Simulation summary

Formula  Case  Theory  Remark  Result
Ir at the coincidence interface of Cu(111) with β-Si3N4(0001)  one solute atom per 0.50 nm², matched at 9:1 surface cells, rotated by 0°, Si3N4 strained by -0.3% and -0.3%  RPBE  the same calculation in r2SCAN missed its lab check; an idealized interface, with no sites tried inside the Si3N4; the conductor would break within itself first; the fracture surfaces are metastable; includes a transfer of charge that parted faces wouldn't have  change in Griffith work of interfacial separation per solute atom (Rice-Wang, negative if embrittling), solute on the Si$_3$N$_4$ fracture surface 1.82 eV
zircon-type HfSiO$_4$  Mn$_{Hf}$ defect, charge -2, spin 5/2, about D2d symmetry, nucleus: Mn with 8 O at 2.17 to 2.42 Å, part of the defect and with the most spin  HSE  -  net unpaired spin inside the atomic Voronoi polyhedron 4.693 electrons; s-orbital spin population in the atom's PAW sphere 0.017 electrons; atomic p spin population ρ$_p$ (PAW sphere) 0.016 electrons; d contribution to the site's PAW-sphere spin magnetisation 4.595 electrons
rearranged form of bare C54-TiSi$_2$(001), after adsorbing 23.0 O per nm²  removal of one surface atom as Ti(g), 1.57 nm² cell  r²SCAN+rVV10  not checked against measurements; a rebuilt layer, which a real surface needn't reach; an upper bound  lowest-energy removal cost among the sites examined, any ligands taken off the surface 7.77 eV
4H-SiC  vanadium substituting for Si, 4H polytype, charge 0, spin 1/2, on the quasi-cubic site of Si, about Cs symmetry, nucleus: Si with 4 C at 1.88 to 1.90 Å, 3.13 Å from the atom with the most spin  PBEsol on HSE06 geometries  a mean over unlike nuclei or directions; not a gapped ground state in this method  net unpaired spin inside the atomic Voronoi polyhedron 0.003 electrons
a free-standing (210) film of 4 cation layers cut from brookite (Pbca) TiO2  indexed on a 9.2 × 5.4 × 5.1 Å cell, with 7 H2O taken up on each face per 73 Å² cell  r²SCAN on r²SCAN+rVV10 geometries  not checked against measurements; some molecules are loosely bound and turn easily; sensitive to the arrangement of H  abs(E$_{vac}$(top face) − E$_{vac}$(bottom face)) 0.02 eV
indium gallium oxide (amorphous, 1 In per 2 Ga)  O atom (neighbours Ga at 1.93 Å (which has 4 O), Ga at 1.96 Å (3 O), Ga at 2.05 Å (4 O), In at 2.31 Å (5 O); 3.44 Å from the defect) at an O vacancy holding one H (charge 0; as H on metal; the missing O was bonded to 2 In and 2 Ga; nearest metals Ga at 1.7 Å, Ga at 2.3 Å, In at 2.4 Å, In at 2.6 Å and Ga at 3.6 Å)  LAK on r²SCAN geometries  not checked against measurements; a learned potential made the glass; it may ionize in a larger cell; this form is never the stable one in HSE06  ¹⁷O isotropic hyperfine coupling constant -88.0 MHz; ¹⁷O HFC tensor principal value of least magnitude -79.0 MHz; principal ¹⁷O HFCC (middle in magnitude) -80.0 MHz; principal value of A(¹⁷O) with the largest magnitude -107 MHz
adsorbate-free Co(0001)  surface Co atom (bonded to 9 Co, and to W of the adsorbate; 0.2 Å below the adsorbate-free surface's top heavy atom) beside intact adsorbed WF6, coverage 1.19 per nm²  r²SCAN ΔSCF on r²SCAN+rVV10 geometries  its lab check passed, but had no case like this; partly dissociated, with a bond stretched by over 18%; its calibration, in a metal, may not carry over; about the mean of a spin-split line  Co 2p3/2 core-level binding energy (CLBE, Fermi-level reference, aligned to one measured peak) 778.47 eV
GaN capped with Si$_3$N$_4$ on its polar surfaces  N atom (bonded to 2 Si at 1.73 Å and 1 Ga at 1.94 Å; 2.6 Å from the defect's centre; 1.2 Å into the amorphous Si3N4 from the interface at the Ga face (0001) of GaN) at an N vacancy (charge 0; spin moment 1 μB; 3.4 Å into the amorphous Si3N4 from the interface at the Ga face (0001) of GaN) in a stack  PBEsol ΔSCF on HSE06 geometries  atoms' shifts narrowly missed their lab check; one small model of the interface; the mean of any spin-split line; includes this model's interface dipole  E$_B$(N 1s) − ⟨E$_B$⟩(N 1s inside defect-free GaN) -0.38 eV